## clean TiN (100) facet, reaction Mo(cht)(CO)3 → C10H7MoO3* + H* (by C-H scission, on the surface's metal atoms; Mo(cht)(CO)3 = tricarbonyl(cycloheptatriene)molybdenum) at a full inhibitor layer of ethanol (bound by EtOH → C2H5O* + ½ H2; 6.7 per nm²), simulation cell cross-section 1.78 nm²
rev-vdW-DF2//r2SCAN+rVV10 results
remark: not checked against measurements; from a constrained structure, not a true saddle; its electronic state is in doubt; other bonds change too
energy barrier with respect to the adsorbed state: 3.38 eV